Computed values

MoPt (space group Pmma) was studied in SevenNet-0 (machine-learned potential), where its E_form equals -0.40 eV per atom.
Within DFT (PBEsol), FeRuV2 (space group P4/mmm, no. 123) ((1,1) superlattice) is found to have an E_form of -0.18 eV per atom.
Within RPA@r2SCAN, TaW3 (space group Fm-3m, no. 225) is found to have an E_form of -0.08 eV per atom.
AgS2Sc (space group I-42d, no. 122) was studied in DFT (PBEsol), where its computed bandgap equals 1.63 eV.